Calculated properties

thermal Rh ALD on Rh(111) (Rh(hfac)(CO)2/purge/B2H6/purge) (doses: 10 Pa for 2 s then 100 Pa for 10 s, with 5 s purges, hfac: hexafluoroacetylacetonate) was studied in a mean-field microkinetic model on RPBE//rev-vdW-DF2 (worse than guessing on published processes) (remark: this model missed its lab check; the model has no sink for the precursor's carbon, so any that stays limits growth; saturation is unsure, as dense layers rebuild the surface; no growth of Rh, with solid B favoured; that may be false, as this functional puts deposition too far uphill), where its net Rh GPC at 100 °C equals 0.00 atoms/nm², its net Rh GPC at 200 °C equals 0.00 atoms/nm² and its net Rh GPC at 300 °C equals 0.00 atoms/nm².